Computed values

Cl as an interstitial at the interface of SiO2 on Si(001), model with a dimer, 1.69×10¹⁴ per cm² | r2SCAN meta-GGA (remark: a lone dopant may differ; an idealized interface; this method failed its lab check) | ΔE_seg (bulk Si → interface) -2.91 eV | electron potential energy step due to the dopant, SiO2 side minus Si side -0.18 eV
amorphous Mg0.8Hf0.2O1.2 on Si | r2SCAN with hybrid band edges (remark: a learned potential made the glass; this method failed its lab check) | conduction-band offset ΔE_c (Mg0.8Hf0.2O1.2 relative to Si) 1.344 eV | valence-band offset ΔE_v (barrier for holes) 3.477 eV
Pnma GeS(100) on P63/mmc Mg3BN3(10-12) | r2SCAN+rVV10 with HSE06 band edges | barrier height for holes going from GeS to Mg3BN3 0.72 eV | barrier height for electrons going from Mg3BN3 to GeS -0.17 eV
TaS2–1L-Bi2Se3 interface | r2SCAN+rVV10 | work of separation without relaxation 0.269 J/m^2 | interface distance d 3.233 Å | WF of the contact 6.131 eV | ΔE_vac on adding the sheet -0.247 eV
F-43m ZnS (110) on I-42d CuAlSe2 (110) | HSE06 hybrid DFT (remark: this method missed its lab check) | barrier height for electrons going from CuAlSe2 to ZnS -0.03 eV
ScGa2 on an AlGaSb2 (110) substrate | r2SCAN with HSE06 band edges (remark: this method failed its lab check) | E_c − E_F at the interface 0.33 eV | E_F − E_v at the interface 0.52 eV
K(110) on ZrO2(210) (polar orthorhombic hafnia structure) | r2SCAN+rVV10 | interface spacing 1.63 Å
P63mc BeO (11-20) on F-43m ZnTe (110) | r2SCAN+rVV10 with HSE06 band edges | barrier height for holes going from BeO to ZnTe -3.22 eV | barrier height for electrons going from ZnTe to BeO 4.34 eV
Pm-3m MgAu (111)/Pa-3 RuS2 (100) stack | r2SCAN+rVV10 | shortest film–substrate distance 2.29 Å | interface dipole -0.99 eV
Cmcm YSi (001)/R-3m CdCN2 (01-12) stack | r2SCAN+rVV10 (remark: this method failed a lab check: work of separation) | interface separation energy 1.49 J/m^2
Im-3m Na (110)/P63/mmc MoS2 (0001) stack | r2SCAN+rVV10 | shortest film–substrate distance 2.72 Å | interface dipole -1.75 eV
Ga in place of Ge at the interface of NiGe(101) on Ge(111), 1.79×10¹⁴ per cm² | r2SCAN meta-GGA (remark: an idealized interface; this method failed its lab check) | ΔE_seg (bulk Ge → interface) -0.67 eV | dopant energy at the interface relative to that in bulk NiGe -0.30 eV | partition energy ΔE_part (NiGe − Ge) -0.37 eV
Immm CsO(010) on R-3c Ga2O3(0001) | r2SCAN+rVV10 | interface separation energy 1.27 J/m^2 | shortest film–substrate distance 1.90 Å | interface dipole -1.82 eV
YGe on GaN(10-10) | r2SCAN with HSE06 band edges (remark: this method failed its lab check) | E_c − E_F at the interface 1.06 eV | E_F − E_v at the interface 2.09 eV
Pmmn Cu3Sn (100)/P2/c Lu2WO6 (101) stack | r2SCAN+rVV10 (remark: this method failed a lab check: work of separation) | interface separation energy 0.83 J/m^2
P-4m2 AlInP2 (100) [zincblende (110)]/Pnma TaVO5 (100) stack | r2SCAN+rVV10 | interface separation energy 0.71 J/m^2 | shortest film–substrate distance 1.80 Å | interface dipole -0.41 eV
junction between Ba0.5Sr0.5Hf0.25Ti0.75O3 and LaSc0.25In0.75O3, strained to NdScO3 (001) | a dielectric-dependent hybrid + spin-orbit coupling (remark: this method failed a lab check: barrier for electrons) | barrier height for electrons going from Ba0.5Sr0.5Hf0.25Ti0.75O3 to LaSc0.25In0.75O3 2.057 eV
R-3 ZnSnF6(01-12) on I-42m Cu2CdSnTe4(101) | r2SCAN+rVV10 with HSE06 band edges | barrier height for holes going from ZnSnF6 to Cu2CdSnTe4 -5.23 eV | barrier height for electrons going from Cu2CdSnTe4 to ZnSnF6 0.59 eV
P41212 SiO2 (001) contacted by I41md TaAs (001) | r2SCAN+rVV10 with HSE06 band edges (remark: this method failed a lab check: a barrier's change between two metals on one substrate) | E_c − E_F at the interface 2.94 eV | E_F − E_v at the interface 4.61 eV
NiSi0.5Ge0.5(10-1)//Si0.5Ge0.5(111) interface, Bi on Ge/Si site, 1.88×10¹⁴ per cm² | r2SCAN meta-GGA (remark: an idealized interface; this method failed its lab check) | substitutional impurity energy on the germanium site in the bulk region of Si0.5Ge0.5, referenced to the principal interface site 1.03 eV | substitutional impurity energy on the silicon site in the bulk region of Si0.5Ge0.5, referenced to the principal interface site 1.08 eV | relative energy (Si-site substitution in the 6th Si0.5Ge0.5 atomic layer vs. main interfacial site) 1.02 eV | ΔE vs. main interface site (Ge site, 3rd atomic layer of Si0.5Ge0.5) 0.70 eV | energy on the Ge site in the first atomic layer of Si0.5Ge0.5 relative to the main interface site 0.18 eV | energy on the Si site in the first atomic layer of NiSi0.5Ge0.5 relative to the main interface site 0.02 eV
crystalline TaC on amorphous ZrO2 with 2 O/nm² between them | r2SCAN meta-GGA (remark: a learned potential made the glass; this method failed its lab check) | effective work function (EWF) 4.488 eV
Pnma Sb2Se3 (100) on F-43m BP (110) | r2SCAN+rVV10 with HSE06 band edges | barrier height for holes going from Sb2Se3 to BP 0.16 eV | barrier height for electrons going from BP to Sb2Se3 -0.45 eV
amorphous P2Zn2O7 on 4H-SiC | r2SCAN meta-GGA (remark: a learned potential made the glass) | insulator density 3.118 g/cm³ | gate dielectric optical permittivity ε_opt 2.405
P63/mmc Nd(0001) on R-3m RbYS2(10-14) | r2SCAN+rVV10 (remark: this method failed a lab check: work of separation) | interface separation energy 0.86 J/m^2
AgTe bilayer | r2SCAN+rVV10 (remark: this method failed a lab check: work of separation) | separation work 0.375 J/m^2
I41/amd MoB (001)/I41/amd ZrSiO4 (110) stack | r2SCAN+rVV10 | shortest film–substrate distance 2.22 Å | interface dipole 0.07 eV
Ta (110)/MoO2 (−101) stack | r2SCAN+rVV10 (remark: this method failed its lab check) | work of interfacial separation per unit area 4.02 J/m^2 | work of adhesion W_ad (at most 2γ_metal) 4.02 J/m^2 | Young's contact angle 66 deg
Pm-3m Ti3AlN (100)/Pmna PdP2O6 (010) stack | r2SCAN+rVV10 | shortest film–substrate distance 1.98 Å
R-3m Sb (0001)/Cmcm Pd3S (001) stack | r2SCAN+rVV10 | shortest film–substrate distance 2.57 Å | contact potential difference 0.02 eV
Pmmn Cu3Al(100) on P63/mmc Ti3SiC2(0001) | r2SCAN+rVV10 | interface separation energy 4.05 J/m^2 | shortest film–substrate distance 2.53 Å | contact potential difference 0.07 eV
Fm-3m NbN(100) on Pm-3m LuMg(110) | r2SCAN+rVV10 | interface separation energy 2.67 J/m^2 | shortest film–substrate distance 2.20 Å | contact potential difference -0.75 eV
interfacial Te occupying the As site at the Au(001)/GaAs(001) contact, 1.56×10¹⁴ per cm² | HSE06 hybrid DFT (remark: a lone dopant may differ; an idealized interface; the same calculation in r2SCAN failed its lab check on Si and Ge) | substitutional impurity energy on the arsenic site in the bulk region of GaAs, referenced to the principal interface site 1.11 eV | energy difference ΔE when replacing As in the fourth GaAs atomic layer, measured from the main interface site 0.32 eV | energy change on moving the impurity from the main interface site to the As site in the second atomic layer of GaAs 0.00 eV